amorphous In-Zn oxide (In:Zn = 1:3), O atom (of a hydroxyl; neighbours Zn at 2.05 Å (which has 4 O), Zn at 2.09 Å (4 O), Zn at 2.13 Å (5 O); H at 0.968 Å; 0.97 Å from the defect) at interstitial H (charge +1; as a hydroxyl; nearest metals Zn at 2.3 Å, Zn at 2.4 Å, Zn at 2.5 Å, Zn at 2.6 Å and Zn at 2.7 Å) by r2SCAN with a full core hole (remark: such values missed their lab check; a learned potential made the glass) => O K-edge absorption onset shift relative to the same atom without the defect 1.56 eV, change in oxygen K-edge X-ray absorption centroid energy from that of the same atom without the defect 0.65 eV
gaseous BCl2(OPh), name: dichloro(phenoxy)borane by ωB97M-V without VV10//ωB97X-D3(BJ) (remark: not checked against measurements) => average static electronic dipole polarizability 16.8 Å^3